According to MACE-MPA-0 (machine-learned potential), the (100) surface of W4Cr5 (I4/mmm) (8.9 Å film) has a surface energy of 3.19 J/m².